Crystal & Symmetry & Method & Remark & Net moment [μB per atom] \\
\hline
V2Ta4Sr5Ba2O21 & R32 & r2SCAN meta-GGA & the magnetic order is undecided & 0.1 \\
Bi2O3 & P3 & r2SCAN meta-GGA & - & 0.0 \\